When Mg₄FeRh₅(101) surface [P4/mmm] (6.0 Å thick film) is calculated with HSE06 hybrid DFT, the net magnetic moment is 0.7 μB per atom. We ran HSE06 hybrid DFT on Rh₃CoGa₄(110) surface [P4/mmm] (6.3 Å thick film) and found that its net magnetic moment is 0.2 μB per atom. When U₂Co₂Sn(100) surface [P4/mbm] (3.6 Å thick film) is calculated with DFT-LDA (remark: doubtful: the run may have ended in a false, metastable or unconverged electronic or spin state), the net magnetic moment is 0.0 μB per atom. When UCu₂Ge₂(100) surface [I4/mmm] (6.0 Å thick film) is calculated with DFT (PBEsol), the net magnetic moment is 0.6 μB per atom.